Formula, Space group, Case, Functional, Result
VCo2Sn3, Cmmm, -, rMS-RPBEl, mean density of states in a window of roughly ±0.4 eV centred on EF 0.622 states/eV per atom; near-EF spin polarization -7.99 %; highest spin magnetic moment among all atomic sites 1.907 μB
PdTeI, P42/mmc, "(001) surface, 11.2 Å film", r2SCAN, average nearest-neighbor distance 2.648 angstrom; film thickness (nucleus to nucleus) 8.562 angstrom; smallest interatomic separation 2.591 angstrom